{"formula": "TiTc2Sb", "sg": "Fm-3m, No. 225", "xc": "r2SCAN+rVV10", "bulk modulus [GPa]": 233}
{"formula": "Y3TlN(210)", "sg": "Pm-3m, No. 221", "xc": "DFT-r2SCAN", "work function [eV]": 3.3}
{"formula": "Ca6ZrSe8", "sg": "Fm-3m, No. 225", "xc": "r2SCAN+rVV10", "shear modulus [GPa]": 32, "Young's modulus [GPa]": 79}
{"formula": "ZrNbTe4", "sg": "C2/m, No. 12", "xc": "r2SCAN+D4", "density [g/cm³]": 6.58, "energy above competing phases [meV/atom]": 47, "states at Fermi level [per eV per atom]": 0.54}